First-principles data

reaction CH3* → CH2* + H* on Al-terminated θ-CuAl2(001) precovered with 4.1 CH3 per nm², slab cell with a surface area of 1.46 nm² by rev-vdW-DF2 (remark: the surface itself rearranges) => stretched C-H bond length in the TS geometry (bond breaking) 1.75 Å, ν_imag of the transition state (magnitude, slab frozen) 1071 cm-1, net Bader charge on the adsorbate in the activated complex -1.41 e, zero-point energy correction to the forward activation energy -0.17 eV